HSE run on m-hafnium dioxide, nearest-neighbor Li_{i}–Ti_{Hf} pair, charge -1, spin 1, about C1 symmetry, nucleus: Hf with 7 O at 2.06 to 2.25 Å, 3.53 Å from the atom with the most spin finished: net spin on the atom (in its Voronoi cell) = 0.003 electrons, net d spin on the atom (in its PAW sphere) = 0.003 electrons
r2SCAN ΔSCF on r2SCAN+rVV10 geometries run on α-cristobalite SiO2(101) with 4.9 single silanols per nm², O atom (in C4H10O2Sb; bonded to C and Sb; accepting an H bond from O) of the adsorbed product of the step O-H* + Sb(OEt)3 → O-Sb(OEt)2* + EtOH, coverage 0.61 per nm² (remark: not checked against measurements; the product may have lower forms) finished: initial-state part of the O 1s shift (relative to O bonded to C and Sb in gaseous Sb(OEt)3) = 0.86 eV